Compound, Space group, Theory, Remark, "E_mix (ref. La₃GaO and La₃FeO, both Pm3̄m) [meV per atom]"
La₆GaFeO₂, Fm3̄m, SevenNet-l3i5 (machine-learned potential), not the ground state; doubtful: the cell and its end members may not have kept one structure, -3.116